DFT results

When the band of the antisymmetric C-H stretch of CH3 bonded to N (the higher in wavenumber of 2 such; 5 modes per cell) at the reacting site after the step Hf-O-H* + Hf(NMe2)4 → Hf-O-Hf(NMe2)3* + HNMe2 (earlier: HfCl4 binds at O-H and loses Cl as HCl, then H2O replaces the grafted group's Cl with OH, releasing HCl (three times)) on OH-terminated α-cristobalite SiO₂(101) with 4.9 single Si-OH groups per nm² (1.6 nm² cell) is calculated with rev-vdW-DF2 (remark: not checked against measurements; the product may have lower forms), the integrated IR absorption intensity per cell, polarised along the surface normal is 18 km/mol.